First-principles data

- interstitial H in non-crystalline In-Sn oxide of metal ratio In:Sn = 5:1, simulation cell of 155 atoms, sample ID 2: DD-PBE0 + transition-state theory with r²SCAN prefactors (remark: a learned potential made the glass; the activation energy is too high, to judge by measurements on In-Ga-Zn oxides) log10 diffusion coefficient (cm²/s) of the defect with charge +1 at T = 100 °C -20.7, log10 diffusion coefficient (cm²/s) of the defect with charge +1 at T = 200 °C -16.7, log10 diffusion coefficient (cm²/s) of the defect with charge +1 at T = 300 °C -14.2, log10 diffusion coefficient (cm²/s) of the defect with charge +1 at T = 400 °C -12.4